Compound & Symmetry & Case & Method & Remark & Result \\
\hline
KLaS2 & R-3m & - & hybrid DFT (HSE06) & without LO-TO splitting & highest zone-center phonon frequency 245 cm-1 \\
TiTa$_{2}$V$_{3}$C$_{3}$ (titanium tantalum vanadium carbide) & P3m1 & - & PET-OMat-S (machine-learned potential) & - & lowest optical phonon at the zone centre (negative if imaginary) 46.16 cm⁻¹ \\
Ti2MnRu & Fm-3m & - & DFT (r2SCAN) & doubtful & lowest optical phonon at the zone centre (negative if imaginary) 224.7 cm⁻¹ \\
PdPt$_{5}$Ag$_{2}$ intermetallic & Immm & +0.8% uniaxial strain along [001] & HISS & - & computed band gap 0.00 eV \\
Mg$_{3}$STe$_{2}$ & Imm2 & - & DFT (LDA) & - & formation energy -1.04 eV/atom \\
NaLiSrSiO$_{4}$ & I$\bar{4}$ & -2% biaxial strain in the (001) plane & GW (G0W0 from PBE) & - & computed smallest direct gap 7.484 eV \\
GaAlInB2N5 & Cm & - & DFT (r2SCAN) & - & volume 9.4 Å³/atom \\
NiAlGe (nickel aluminum germanide) & F$\bar{4}$3m & +0.8% uniaxial strain along [110] & SevenNet-l3i5 (machine-learned potential) & without LO-TO splitting & highest zone-center phonon frequency 278 cm-1 \\